First-principles data

GGA-PBEsol gives Pd2K4H6BrCl (Imm2, orthorhombic) an E_mix (ref. K2PdH3Cl and K2PdH3Br, both Amm2) of 0.883 meV per atom.